Relaxed structures from a DFT study of one Si atom on free-standing monolayer h-BN with a 21.8° tilt boundary of pentagons and heptagons, with B-B bonds; the relaxed defect's two sides differ

They can include metastable forms, forms that only their symmetry keeps from distorting, and reference structures, such as a clean host or a free molecule. Many lattices were held, and may come from another functional. Learned potentials proposed many of the starting structures, and made any amorphous part.

A sheet (48 B, 48 N and 1 Si atoms, net moment 2 μB), relaxed in r2SCAN+rVV10:
97
Lattice="13.2462 0 0 0 19.3225 0 0 0 14" pbc="T T F"
N 3.397 9.664 4.985
N 10.022 9.664 4.978
B 4.26 8.556 5.119
B 10.885 8.556 5.119
B 4.26 10.772 5.117
B 10.885 10.772 5.113
N 5.634 8.949 5.163
N 12.258 8.948 5.171
N 5.633 10.38 5.163
N 12.259 10.379 5.167
B 2.005 9.663 5.264
B 8.629 9.664 5.25
N 10.394 12.062 5.35
N 3.769 7.268 5.364
N 10.394 7.268 5.363
B 0.028 7.981 5.419
B 6.651 7.982 5.409
N 1.437 8.303 5.43
N 8.061 8.304 5.417
N 1.437 11.024 5.431
N 8.06 11.027 5.409
B 0.028 11.345 5.415
B 6.65 11.348 5.401
N 3.769 12.061 5.363
B 2.345 7.141 5.526
B 8.969 7.144 5.519
B 2.345 12.184 5.531
B 8.968 12.187 5.505
N 6.157 6.607 5.617
N 12.781 6.605 5.627
N 6.156 12.724 5.607
N 12.78 12.722 5.62
B 4.743 13.069 5.648
B 11.368 13.068 5.647
B 4.744 6.26 5.653
B 11.369 6.261 5.658
N 1.877 5.809 5.826
N 8.5 5.812 5.819
N 1.876 13.515 5.842
N 8.499 13.521 5.799
B 0.465 5.532 5.888
B 7.088 5.536 5.877
B 0.465 13.788 5.897
B 7.086 13.797 5.86
N 4.264 4.947 5.992
N 10.888 4.949 6.001
N 4.263 14.381 5.994
N 10.887 14.382 5.986
B 2.829 4.743 6.073
B 9.453 4.748 6.073
B 2.83 14.578 6.093
B 9.45 14.585 6.051
B 5.214 3.884 6.241
N 6.62 4.197 6.178
N 13.244 4.192 6.196
N 6.617 15.136 6.163
N 13.242 15.126 6.22
B 5.213 15.446 6.237
B 11.838 3.887 6.261
B 11.833 15.439 6.262
N 2.351 3.438 6.444
N 8.974 3.444 6.442
N 8.97 15.89 6.416
N 4.751 2.548 6.549
B 0.931 3.138 6.5
B 7.554 3.146 6.48
N 2.353 15.88 6.488
B 7.55 16.188 6.461
N 11.374 2.552 6.577
B 0.938 16.145 6.572
N 4.75 16.782 6.551
N 11.367 16.775 6.57
B 5.663 1.409 6.741
B 3.325 2.416 6.733
B 9.946 2.422 6.742
B 9.938 16.91 6.724
B 5.662 17.925 6.738
B 12.285 1.413 6.779
N 0.447 1.79 6.826
N 7.07 1.796 6.782
B 3.33 16.913 6.761
N 7.069 17.538 6.769
B 12.249 17.918 6.842
N 5.12 0.005 6.881
N 11.728 0.009 6.905
N 0.436 17.498 6.965
B 3.685 0.006 7.136
B 10.286 0.007 7.13
B 8.061 0.834 7.118
B 8.06 18.498 7.111
B 1.445 0.834 7.185
N 2.849 1.179 7.199
N 9.459 1.183 7.19
N 9.458 18.149 7.179
N 2.864 18.15 7.226
B 1.461 18.508 7.305
Si 0.302 17.505 9.022

A sheet (48 B, 48 N and 1 Si atoms, net moment 2 μB), relaxed in r2SCAN+rVV10:
97
Lattice="13.2462 0 0 0 19.3225 0 0 0 14" pbc="T T F"
N 3.398 9.662 4.924
N 10.021 9.662 4.928
B 4.261 8.554 5.059
B 10.884 8.553 5.064
N 5.635 8.946 5.111
N 12.257 8.946 5.112
N 5.635 10.377 5.113
N 12.257 10.377 5.113
B 4.261 10.769 5.062
B 10.884 10.77 5.066
B 2.006 9.661 5.201
B 8.629 9.661 5.204
N 3.77 7.265 5.298
N 10.393 7.265 5.309
N 3.77 12.057 5.305
N 10.393 12.058 5.313
B 0.028 7.98 5.358
B 6.651 7.979 5.355
N 1.437 8.301 5.365
N 8.061 8.3 5.368
N 1.437 11.021 5.369
N 8.061 11.023 5.37
B 0.028 11.342 5.362
B 6.651 11.343 5.358
B 2.346 7.14 5.46
B 8.969 7.139 5.467
B 2.346 12.181 5.467
B 8.969 12.184 5.471
B 4.745 6.258 5.587
B 11.367 6.259 5.606
N 6.158 6.603 5.557
N 12.779 6.605 5.57
N 6.158 12.719 5.563
N 12.779 12.717 5.576
B 4.745 13.064 5.596
B 11.367 13.063 5.611
B 0.464 5.535 5.831
B 7.087 5.531 5.819
N 1.876 5.809 5.761
N 8.5 5.806 5.767
N 1.876 13.512 5.771
N 8.5 13.516 5.772
B 0.464 13.787 5.84
B 7.088 13.791 5.825
N 4.265 4.945 5.925
N 4.265 14.376 5.935
B 2.83 4.745 6.005
B 9.451 4.742 6.024
N 10.886 4.947 5.954
N 10.886 14.375 5.961
B 2.831 14.576 6.016
B 9.451 14.58 6.03
N 6.619 4.191 6.118
N 13.241 4.198 6.146
N 6.619 15.131 6.125
B 5.213 3.881 6.177
B 11.836 3.891 6.221
N 13.241 15.123 6.156
B 5.214 15.44 6.186
B 11.836 15.431 6.229
B 0.935 3.148 6.434
B 7.55 3.139 6.425
N 2.353 3.441 6.375
N 8.972 3.436 6.395
N 2.353 15.88 6.387
N 8.972 15.886 6.401
B 0.935 16.173 6.443
B 7.55 16.183 6.431
N 4.749 2.545 6.487
N 4.749 16.776 6.495
N 11.37 2.555 6.558
N 11.37 16.766 6.564
B 5.658 1.405 6.682
N 0.456 1.802 6.745
N 7.065 1.79 6.724
B 3.324 2.417 6.668
B 9.939 2.418 6.722
B 3.324 16.905 6.677
B 9.939 16.905 6.727
N 7.065 17.533 6.728
B 5.658 17.918 6.686
N 5.11 0 6.822
B 12.297 1.45 6.778
N 0.456 17.52 6.752
B 12.297 17.873 6.783
N 11.758 0 6.998
B 3.674 0 7.066
B 1.446 0.832 7.081
B 8.053 0.829 7.078
N 2.843 1.178 7.128
N 2.843 18.145 7.133
B 1.446 18.491 7.084
B 8.053 18.494 7.081
B 10.269 0.001 7.243
N 9.448 1.184 7.184
N 9.448 18.14 7.188
Si 11.946 0 9.076

A sheet (48 B, 48 N and 1 Si atoms), relaxed in r2SCAN+rVV10:
97
Lattice="13.2462 0 0 0 19.3225 0 0 0 14" pbc="T T F"
N 3.395 9.66 4.923
N 10.014 9.66 4.921
B 10.877 8.551 5.037
B 4.256 10.77 5.045
B 10.877 10.77 5.028
B 4.256 8.551 5.054
N 5.628 8.945 5.113
N 12.251 8.944 5.072
B 1.996 9.661 5.15
N 5.628 10.376 5.108
N 12.251 10.377 5.067
B 8.619 9.661 5.178
N 3.766 12.067 5.239
N 10.386 12.065 5.234
N 3.766 7.256 5.257
N 10.387 7.257 5.252
B 0.022 7.966 5.278
B 6.645 7.971 5.327
N 1.431 8.289 5.29
N 8.054 8.294 5.333
N 1.431 11.033 5.28
N 8.054 11.028 5.324
B 0.022 11.356 5.266
B 6.645 11.351 5.315
N 12.775 6.581 5.449
B 2.338 7.122 5.377
B 8.962 7.129 5.41
B 2.338 12.201 5.36
B 8.961 12.194 5.393
N 12.775 12.743 5.429
B 4.739 6.24 5.524
B 11.362 6.237 5.495
N 6.151 6.59 5.507
N 6.151 12.734 5.487
B 4.739 13.084 5.502
B 11.362 13.086 5.473
N 1.871 5.775 5.626
N 1.871 13.549 5.602
B 0.459 13.829 5.641
B 0.46 5.495 5.664
B 7.08 5.511 5.746
N 8.493 5.789 5.685
N 8.492 13.535 5.66
B 7.08 13.813 5.721
N 4.258 4.917 5.825
N 10.882 4.917 5.81
N 4.258 14.408 5.799
N 10.881 14.408 5.783
N 13.239 4.143 5.926
B 2.824 4.706 5.88
B 9.446 4.718 5.911
B 2.823 14.619 5.854
B 9.446 14.606 5.884
N 13.239 15.182 5.9
B 11.832 3.849 6.038
N 6.61 4.167 6.035
N 6.61 15.158 6.008
B 11.832 15.476 6.012
B 5.203 3.852 6.084
B 5.202 15.473 6.058
N 2.348 3.397 6.25
N 2.348 15.927 6.224
B 0.929 16.227 6.236
B 0.929 3.097 6.258
B 7.545 3.119 6.346
N 8.968 3.413 6.287
N 8.967 15.911 6.26
B 7.544 16.206 6.321
N 4.737 2.515 6.401
N 11.368 2.521 6.392
N 4.736 16.809 6.38
N 11.368 16.803 6.37
B 5.646 1.388 6.635
B 12.287 1.406 6.646
B 3.314 2.383 6.616
B 9.943 2.399 6.605
B 3.313 16.94 6.597
B 9.943 16.924 6.584
B 5.645 17.934 6.623
B 12.287 17.916 6.634
N 0.45 1.774 6.667
N 7.061 1.772 6.679
N 0.449 17.547 6.653
N 7.061 17.55 6.662
N 5.077 -0.001 6.806
N 11.748 -0.001 6.871
B 8.06 0.828 7.048
B 8.059 18.491 7.04
B 3.641 -0.002 7.14
B 10.292 -0.002 7.085
N 9.464 1.18 7.122
N 9.463 18.139 7.11
N 2.843 1.202 7.246
N 2.843 18.117 7.234
B 1.403 1.056 7.483
B 1.403 18.261 7.474
Si 0.848 19.314 9.079

A sheet (48 B, 48 N and 1 Si atoms), relaxed in r2SCAN+rVV10:
97
Lattice="13.2462 0 0 0 19.3225 0 0 0 14" pbc="T T F"
N 3.398 9.663 5.87
N 10.02 9.663 5.863
B 4.262 8.555 6.012
B 10.884 8.555 6.006
B 4.262 10.769 6.021
B 10.884 10.77 6.012
N 5.636 8.947 6.063
N 12.258 8.947 6.055
N 5.636 10.377 6.068
N 12.258 10.377 6.058
Si 2.367 19.318 6.13
B 2.008 9.662 6.163
B 8.632 9.662 6.161
N 3.771 7.271 6.275
N 10.393 7.271 6.271
B 0.028 7.986 6.325
B 6.652 7.986 6.327
N 1.438 8.307 6.337
N 8.062 8.306 6.337
N 1.438 11.016 6.345
N 8.062 11.017 6.344
B 0.028 11.337 6.334
B 6.652 11.337 6.337
N 3.771 12.051 6.293
N 10.393 12.052 6.284
B 8.971 7.149 6.446
B 2.346 7.151 6.448
B 2.346 12.171 6.464
B 8.971 12.174 6.458
B 4.747 6.271 6.587
B 11.367 6.271 6.591
N 6.158 6.615 6.553
N 12.779 6.617 6.553
N 6.158 12.707 6.57
N 12.779 12.705 6.568
B 4.747 13.05 6.607
B 11.367 13.051 6.606
B 0.462 5.551 6.839
B 7.092 5.552 6.836
N 1.876 5.828 6.776
N 8.502 5.825 6.775
N 1.876 13.493 6.795
N 8.502 13.496 6.791
N 4.267 4.963 6.946
B 0.462 13.77 6.856
B 7.092 13.77 6.853
B 2.829 4.768 7.022
B 9.454 4.764 7.04
N 10.885 4.969 6.962
N 4.267 14.358 6.968
N 10.885 14.352 6.978
B 2.829 14.553 7.043
B 9.454 14.557 7.056
B 5.225 3.908 7.204
B 11.832 3.907 7.228
N 6.626 4.217 7.158
N 13.237 4.223 7.165
N 6.626 15.104 7.176
N 13.237 15.098 7.183
B 5.225 15.413 7.223
B 11.832 15.415 7.243
B 0.911 3.158 7.45
N 2.351 3.456 7.368
N 8.976 3.463 7.42
N 2.351 15.865 7.387
N 8.976 15.859 7.434
B 3.339 2.441 7.546
N 4.766 2.558 7.484
N 11.363 2.573 7.54
B 7.562 3.165 7.457
B 0.911 16.164 7.466
B 7.562 16.157 7.471
N 4.766 16.763 7.5
N 11.363 16.75 7.55
B 3.339 16.881 7.56
B 5.695 1.416 7.683
B 12.275 1.432 7.735
N 7.087 1.811 7.75
B 9.944 2.433 7.705
B 9.944 16.891 7.715
B 5.695 17.907 7.691
B 12.275 17.891 7.742
B 3.747 0 7.826
N 5.187 0 7.797
N 2.845 1.131 7.798
N 0.415 1.839 7.764
N 0.414 17.484 7.775
N 7.087 17.512 7.758
N 2.845 18.192 7.807
N 11.739 0.001 7.862
B 1.391 0.792 7.933
B 1.391 18.531 7.939
B 10.304 0.001 8.079
B 8.075 0.833 8.063
N 9.467 1.18 8.131
N 9.468 18.145 8.137
B 8.075 18.491 8.068

A sheet (48 B, 48 N and 1 Si atoms), relaxed in r2SCAN+rVV10:
97
Lattice="13.2462 0 0 0 19.3225 0 0 0 14" pbc="T T F"
N 3.394 9.661 5.886
N 10.011 9.661 5.874
Si 0.838 0.079 5.987
B 4.255 8.552 6.016
B 10.875 8.553 5.995
N 12.25 8.945 6.035
N 12.25 10.377 6.037
B 4.255 10.77 6.02
B 10.875 10.769 5.999
N 5.627 8.946 6.077
B 1.997 9.661 6.127
N 5.627 10.376 6.079
N 3.764 7.257 6.226
N 10.385 7.262 6.228
B 8.619 9.661 6.151
N 3.764 12.063 6.233
N 10.385 12.059 6.236
B 0.021 7.972 6.256
B 6.643 7.975 6.305
N 1.43 8.292 6.27
N 8.053 8.298 6.311
N 1.43 11.029 6.273
N 8.053 11.023 6.316
B 0.021 11.349 6.262
B 6.643 11.346 6.309
N 12.773 6.591 6.441
B 2.338 7.126 6.353
B 8.96 7.136 6.396
B 2.338 12.195 6.36
B 8.96 12.185 6.404
B 4.737 6.245 6.507
B 11.359 6.249 6.489
N 6.149 6.597 6.495
N 6.149 12.724 6.502
N 12.773 12.729 6.451
B 4.737 13.076 6.515
B 11.359 13.072 6.5
N 1.869 5.779 6.603
N 1.869 13.541 6.611
B 0.457 5.51 6.657
N 8.492 5.803 6.691
N 8.492 13.518 6.701
B 0.457 13.811 6.666
B 2.823 4.706 6.84
N 4.257 4.923 6.815
N 10.879 4.933 6.822
B 7.08 5.524 6.751
B 7.08 13.797 6.76
N 4.257 14.397 6.823
N 10.879 14.386 6.837
B 2.822 14.615 6.848
N 13.232 4.159 6.921
B 9.443 4.735 6.928
B 9.443 14.585 6.942
N 13.232 15.161 6.932
B 11.823 3.863 7.039
B 5.21 3.865 7.094
N 6.614 4.184 7.052
N 6.614 15.136 7.061
B 5.209 15.456 7.101
B 11.824 15.456 7.054
B 0.925 3.106 7.164
N 2.343 3.381 7.159
N 2.343 15.939 7.163
B 0.924 16.218 7.173
N 8.966 3.435 7.316
N 8.966 15.885 7.331
N 0.421 1.732 7.437
N 4.753 2.533 7.419
N 11.354 2.536 7.388
B 7.546 3.136 7.37
B 7.546 16.184 7.38
N 4.752 16.789 7.423
N 11.355 16.782 7.406
N 0.422 17.587 7.447
B 12.239 1.387 7.537
B 12.244 17.93 7.549
B 3.328 2.384 7.574
B 9.932 2.411 7.617
B 3.325 16.939 7.568
B 9.933 16.908 7.632
B 5.663 1.397 7.655
N 7.069 1.79 7.697
N 7.069 17.531 7.704
B 5.662 17.924 7.657
N 5.127 0 7.828
N 11.704 -0.001 7.792
B 1.473 0.8 7.887
B 1.466 18.525 7.878
B 3.686 0.002 8.093
B 10.277 -0.001 8.063
B 8.057 0.831 8.052
N 2.866 1.185 8.126
N 9.456 1.184 8.114
N 2.86 18.144 8.105
N 9.456 18.138 8.123
B 8.057 18.49 8.057

A sheet (48 B, 48 N and 1 Si atoms), relaxed in r2SCAN+rVV10:
97
Lattice="13.2462 0 0 0 19.3225 0 0 0 14" pbc="T T F"
N 10.014 9.683 4.934
B 10.876 8.568 5.035
N 3.405 9.674 4.983
B 4.26 8.564 5.138
N 12.254 8.954 5.095
B 4.274 10.781 5.127
B 10.884 10.781 5.125
N 5.633 8.956 5.198
N 5.646 10.387 5.192
N 12.259 10.385 5.151
N 10.378 7.281 5.275
B 2.013 9.67 5.263
B 8.63 9.675 5.262
N 3.761 7.278 5.391
B 0.021 7.994 5.39
B 6.645 7.986 5.424
N 1.432 8.316 5.432
N 8.055 8.313 5.407
N 1.449 11.024 5.444
N 3.791 12.07 5.382
B 8.955 7.15 5.471
N 8.071 11.027 5.504
B 0.035 11.332 5.456
B 6.663 11.347 5.483
N 10.399 12.052 5.461
B 11.352 6.293 5.623
N 6.14 6.612 5.633
N 12.769 6.626 5.62
B 2.337 7.156 5.558
B 2.366 12.179 5.567
B 4.728 6.267 5.688
B 8.98 12.181 5.662
N 6.181 12.722 5.715
B 4.771 13.065 5.72
N 8.476 5.821 5.784
N 12.792 12.684 5.764
B 11.377 13.021 5.84
B 7.065 5.535 5.871
N 1.865 5.835 5.9
N 1.904 13.49 5.939
N 10.861 5.005 6.013
B 0.452 5.571 5.963
B 9.427 4.771 6.068
N 4.242 4.959 6.054
N 8.519 13.497 6.058
B 0.489 13.725 6.095
B 7.108 13.781 6.061
N 4.301 14.372 6.09
N 6.588 4.193 6.182
B 2.81 4.767 6.173
B 2.869 14.547 6.198
B 5.183 3.885 6.295
N 10.898 14.287 6.324
B 11.81 3.994 6.391
N 13.226 4.26 6.36
B 9.47 14.538 6.415
N 6.651 15.123 6.382
B 5.243 15.437 6.391
B 7.523 3.143 6.475
N 8.938 3.47 6.452
N 4.714 2.55 6.643
N 2.332 3.475 6.604
N 0.027 15.001 6.583
N 2.401 15.829 6.633
B 0.912 3.212 6.724
B 11.857 15.266 6.745
N 4.774 16.777 6.703
B 5.635 1.41 6.808
N 7.047 1.785 6.78
N 11.324 2.721 6.818
B 7.583 16.161 6.761
B 3.287 2.423 6.867
B 9.904 2.491 6.854
N 9.004 15.844 6.854
B 0.994 16.035 6.852
B 3.344 16.895 6.889
B 5.684 17.923 6.898
N 5.1 0.005 6.987
N 7.105 17.53 7.005
B 8.048 0.835 7.142
B 3.653 0.005 7.227
N 0.414 1.905 7.177
N 2.8 1.171 7.321
N 9.421 1.225 7.251
B 12.219 1.694 7.272
B 9.984 16.83 7.306
N 2.839 18.144 7.318
B 8.114 18.498 7.307
B 1.379 0.852 7.42
N 11.394 16.487 7.356
N 0.515 17.304 7.354
B 1.425 18.419 7.459
B 10.288 0.121 7.573
N 9.528 18.171 7.562
N 11.685 0.457 7.816
B 12.407 17.354 7.88
Si 12.64 18.942 9.066

A sheet (48 B, 48 N and 1 Si atoms, net moment 2 μB), relaxed in r2SCAN+rVV10:
97
Lattice="13.2462 0 0 0 19.3225 0 0 0 14" pbc="T T F"
Si 11.698 0.01 5.743
N 3.404 9.658 6.015
N 10.025 9.658 6.008
B 4.267 10.767 6.148
B 10.888 10.766 6.143
B 4.267 8.551 6.163
B 10.888 8.552 6.159
N 5.64 8.944 6.212
N 12.262 8.944 6.206
N 5.64 10.374 6.203
N 12.262 10.374 6.196
B 2.012 9.659 6.298
B 8.634 9.659 6.297
N 3.776 7.266 6.422
N 10.397 7.269 6.428
B 0.033 11.339 6.45
N 3.776 12.055 6.391
N 10.397 12.052 6.395
B 0.033 7.982 6.471
B 6.656 7.98 6.472
N 1.443 8.302 6.477
N 8.066 8.302 6.48
N 1.443 11.019 6.46
N 8.065 11.019 6.462
B 6.656 11.34 6.451
B 2.352 7.143 6.587
B 8.973 7.144 6.594
B 2.352 12.179 6.557
B 8.973 12.177 6.563
B 4.75 6.262 6.727
B 11.372 6.27 6.744
N 6.162 6.607 6.693
N 12.785 6.612 6.701
N 6.162 12.716 6.659
N 12.785 12.711 6.666
B 4.75 13.061 6.69
B 11.372 13.053 6.705
N 1.883 5.816 6.907
N 8.504 5.818 6.917
N 1.883 13.508 6.867
N 8.504 13.506 6.876
B 0.471 13.78 6.934
B 7.092 13.785 6.93
B 0.471 5.544 6.973
B 7.092 5.539 6.969
N 4.27 14.372 7.039
N 4.271 4.952 7.082
N 10.89 4.968 7.116
N 10.89 14.357 7.071
B 2.836 14.571 7.122
B 9.456 14.565 7.141
B 2.836 4.753 7.163
B 9.456 4.759 7.185
N 6.624 15.123 7.24
B 5.218 3.889 7.338
N 0.003 4.21 7.296
N 6.624 4.201 7.28
N 0.002 15.114 7.255
B 5.218 15.434 7.3
B 11.842 15.412 7.332
B 11.842 3.912 7.372
N 2.359 3.452 7.543
N 2.359 15.871 7.506
N 8.976 15.869 7.519
B 7.555 16.173 7.549
N 4.755 2.551 7.648
B 7.556 3.15 7.584
B 0.94 3.159 7.59
N 8.976 3.455 7.56
B 0.94 16.163 7.556
N 4.755 16.771 7.617
N 11.374 2.58 7.691
N 11.374 16.742 7.658
B 5.663 1.407 7.83
B 12.302 1.449 7.774
B 3.328 2.421 7.822
B 9.949 2.433 7.841
B 3.328 16.9 7.792
B 9.948 16.887 7.809
B 5.662 17.913 7.813
B 12.302 17.872 7.756
N 11.729 -0.001 7.863
N 0.459 1.808 7.887
N 7.072 1.794 7.876
N 0.459 17.512 7.865
N 7.072 17.526 7.852
N 5.116 19.32 7.956
B 1.446 0.829 8.191
B 8.062 0.828 8.193
N 2.845 18.141 8.241
N 9.464 18.138 8.239
B 1.446 18.487 8.18
B 8.062 18.489 8.181
B 3.676 19.319 8.187
B 10.268 19.32 8.151
N 2.845 1.174 8.257
N 9.464 1.177 8.256

A sheet (48 B, 48 N and 1 Si atoms, net moment 2 μB), relaxed in r2SCAN+rVV10:
97
Lattice="13.2462 0 0 0 19.3225 0 0 0 14" pbc="T T F"
Si 0.807 18.359 5.77
N 3.398 9.661 5.97
N 10.019 9.662 5.97
B 4.261 8.552 6.106
B 10.882 8.553 6.107
B 4.262 10.767 6.116
B 10.883 10.769 6.109
N 5.634 8.945 6.157
N 12.256 8.946 6.154
B 2.006 9.659 6.25
N 5.635 10.375 6.164
N 12.256 10.375 6.156
B 8.628 9.661 6.254
N 3.769 7.264 6.352
N 10.39 7.267 6.358
B 0.026 7.98 6.407
B 6.65 7.979 6.41
N 1.436 8.301 6.416
N 8.059 8.302 6.423
N 1.437 11.019 6.421
N 8.061 11.021 6.426
B 0.027 11.338 6.409
B 6.651 11.34 6.418
N 3.772 12.053 6.372
N 10.393 12.057 6.36
B 2.345 7.14 6.517
B 8.967 7.142 6.523
B 2.347 12.176 6.529
B 8.968 12.181 6.526
N 6.155 6.605 6.62
N 12.777 6.609 6.624
N 6.158 12.714 6.638
N 12.779 12.712 6.623
B 4.743 6.258 6.652
B 11.365 6.263 6.661
B 4.746 13.057 6.677
B 11.367 13.062 6.655
N 1.875 5.812 6.827
N 8.497 5.812 6.832
N 1.877 13.506 6.839
N 8.5 13.512 6.834
B 0.462 5.54 6.894
B 7.086 5.535 6.889
B 0.465 13.776 6.888
B 7.088 13.786 6.902
N 4.263 4.948 6.999
N 10.883 4.955 7.015
N 4.267 14.365 7.036
N 10.887 14.376 6.999
B 2.827 4.746 7.077
B 9.449 4.749 7.09
B 2.834 14.564 7.107
B 9.451 14.578 7.082
N 6.618 4.197 7.2
N 13.237 4.208 7.214
N 6.62 15.123 7.216
N 13.24 15.118 7.182
B 11.835 15.438 7.243
B 5.213 3.886 7.26
B 11.833 3.896 7.277
B 5.215 15.43 7.291
N 2.348 3.444 7.447
B 0.942 16.155 7.437
B 7.55 3.146 7.506
B 0.924 3.154 7.508
N 8.97 3.446 7.466
N 2.356 15.868 7.482
N 8.973 15.881 7.457
B 7.552 16.178 7.509
N 4.752 2.549 7.574
N 11.366 2.561 7.595
N 4.753 16.765 7.612
N 11.37 16.778 7.556
B 3.323 2.418 7.731
B 9.942 16.908 7.745
N 0.449 17.545 7.653
B 12.25 17.941 7.693
B 5.66 1.407 7.771
B 12.279 1.427 7.776
N 0.435 1.812 7.809
N 7.068 1.794 7.812
B 9.941 2.425 7.767
B 3.329 16.896 7.784
N 7.071 17.529 7.815
B 5.662 17.914 7.788
N 11.728 0.011 7.916
N 5.117 19.32 7.919
B 1.442 0.832 8.043
B 1.466 18.518 8.047
B 3.676 -0.002 8.144
B 8.061 0.833 8.147
B 8.063 18.494 8.141
B 10.289 0.008 8.155
N 2.842 1.171 8.157
N 9.459 1.184 8.221
N 2.848 18.138 8.23
N 9.463 18.148 8.199

A sheet (48 B, 48 N and 1 Si atoms), relaxed in r2SCAN+rVV10:
97
Lattice="13.2462 0 0 0 19.3225 0 0 0 14" pbc="T T F"
Si 11.453 1.044 5.719
N 3.398 9.655 5.941
N 10.021 9.653 5.911
B 10.885 8.544 6.037
B 10.883 10.76 6.046
B 4.261 8.549 6.095
N 5.635 8.943 6.131
N 12.258 8.936 6.09
N 5.634 10.373 6.104
N 12.257 10.368 6.097
B 4.26 10.765 6.054
B 2.004 9.657 6.202
B 8.628 9.654 6.184
N 10.395 7.252 6.261
B 0.028 7.968 6.337
N 8.064 8.291 6.348
N 1.437 11.021 6.342
N 8.059 11.018 6.344
B 0.027 11.34 6.328
B 6.65 11.344 6.334
N 10.391 12.05 6.276
N 3.769 12.058 6.272
B 8.97 7.126 6.428
N 3.771 7.265 6.357
B 6.653 7.974 6.364
N 1.435 8.295 6.373
B 2.345 12.185 6.425
B 8.966 12.18 6.43
B 11.37 6.24 6.528
N 12.782 6.584 6.518
B 2.345 7.136 6.5
N 6.155 12.723 6.524
N 12.778 12.719 6.517
B 11.365 13.061 6.547
N 6.16 6.602 6.59
B 4.743 13.071 6.551
N 8.502 5.791 6.723
B 4.747 6.26 6.65
N 1.875 13.523 6.7
N 8.496 13.518 6.712
N 10.889 4.914 6.826
B 0.467 5.515 6.805
B 7.089 5.524 6.831
N 1.876 5.805 6.808
B 0.464 13.798 6.754
B 7.084 13.799 6.773
B 9.45 4.718 6.944
N 4.262 14.389 6.874
N 10.883 14.378 6.866
B 2.827 14.594 6.936
B 9.447 14.586 6.944
B 11.84 3.855 7.043
N 4.27 4.956 7.016
N 13.241 15.143 7.034
N -0.001 4.162 7.077
B 2.837 4.753 7.102
N 6.616 15.141 7.074
B 11.833 15.439 7.099
B 5.21 15.454 7.135
N 6.622 4.193 7.164
N 11.344 2.486 7.285
B 5.217 3.889 7.267
N 2.347 15.906 7.281
N 8.969 15.895 7.305
B 0.929 16.202 7.321
B 12.416 1.368 7.439
N 8.972 3.424 7.352
B 7.548 16.196 7.374
N 11.365 16.774 7.399
B 7.552 3.137 7.454
B 0.951 3.152 7.514
N 2.365 3.466 7.522
N 4.748 16.79 7.452
B 9.928 2.389 7.636
N 4.757 2.559 7.604
B 3.318 16.927 7.598
B 9.939 16.916 7.594
N 0.442 17.556 7.628
B 12.276 17.896 7.58
N 7.069 17.541 7.716
B 5.658 17.927 7.684
N 11.708 19.307 7.712
B 5.667 1.411 7.763
N 7.076 1.793 7.794
B 3.335 2.433 7.821
N 5.114 0.004 7.87
N 0.491 1.829 7.874
B 1.434 18.513 8.03
B 3.675 0.008 8.114
B 10.281 0.003 8.051
N 9.464 18.145 8.087
N 2.831 18.157 8.071
B 8.062 18.496 8.079
B 8.07 0.836 8.153
B 1.458 0.852 8.189
N 9.47 1.193 8.234
N 2.864 1.188 8.281

A sheet (48 B, 48 N and 1 Si atoms), relaxed in r2SCAN+rVV10:
97
Lattice="13.2462 0 0 0 19.3225 0 0 0 14" pbc="T T F"
N 10.014 9.62 5.742
N 3.397 9.628 5.776
B 4.265 10.738 5.914
B 10.886 10.726 5.893
B 4.256 8.524 5.963
B 10.875 8.521 5.98
N 5.633 8.916 5.996
N 12.254 8.907 6.009
N 5.64 10.348 5.963
N 12.263 10.336 5.954
B 2.017 9.63 6.124
B 8.634 9.637 6.098
N 3.782 12.018 6.214
N 10.399 11.998 6.219
N 3.759 7.258 6.31
B 6.642 7.978 6.348
N 1.448 10.97 6.319
N 8.066 10.99 6.27
B 0.035 11.272 6.313
B 6.657 11.308 6.25
Si 12.676 19.156 6.305
N 10.377 7.282 6.403
B 0.021 7.99 6.409
N 1.435 8.3 6.376
N 8.051 8.305 6.366
B 8.977 12.137 6.404
B 2.341 7.156 6.547
B 2.366 12.115 6.458
N 6.172 12.68 6.484
B 4.763 13.013 6.548
N 6.144 6.623 6.646
B 8.954 7.17 6.596
N 12.79 12.611 6.639
B 4.732 6.279 6.686
B 11.373 12.941 6.67
N 12.765 6.673 6.819
N 8.509 13.458 6.76
B 7.101 13.748 6.78
B 11.346 6.359 6.905
N 1.908 13.402 6.9
B 7.066 5.588 7.04
N 1.869 5.877 7.011
B 0.49 13.636 7.015
N 4.296 14.304 6.976
N 4.249 4.993 7.114
N 8.474 5.889 7.057
N 10.884 14.202 7.138
B 9.462 14.501 7.075
N 6.64 15.095 7.081
B 0.457 5.644 7.193
B 2.872 14.458 7.161
B 5.236 15.391 7.197
B 2.82 4.815 7.261
N 8.994 15.85 7.324
B 7.576 16.166 7.315
B 12.422 17.497 7.32
B 5.19 3.927 7.374
N 6.592 4.256 7.373
N 0.025 14.925 7.447
B 11.848 15.213 7.44
B 9.418 4.883 7.485
N 10.851 5.144 7.486
N 4.774 16.734 7.515
B 9.989 16.883 7.503
N 7.104 17.544 7.541
N 4.722 2.572 7.612
N 2.41 15.736 7.613
N 11.385 16.559 7.564
B 5.678 17.908 7.611
N 11.71 0.448 7.696
B 5.641 1.423 7.732
B 3.287 2.436 7.735
B 7.518 3.219 7.728
N 2.342 3.525 7.667
N 13.231 4.374 7.697
B 0.993 15.968 7.703
B 3.344 16.84 7.719
N 9.549 18.23 7.667
B 8.122 18.529 7.745
N 5.103 19.317 7.747
B 11.81 4.137 7.85
B 10.311 0.138 7.903
N 2.777 1.137 7.911
N 7.043 1.831 7.867
B 0.927 3.286 7.857
N 8.922 3.582 7.875
N 0.499 17.317 7.891
B 3.642 19.304 7.886
B 1.359 0.836 7.971
B 8.063 0.851 8.035
N 2.826 18.125 7.981
B 1.411 18.416 7.974
B 12.229 1.742 8.088
N 0.423 1.94 8.089
B 9.899 2.572 8.167
N 11.32 2.844 8.232
N 9.436 1.231 8.258
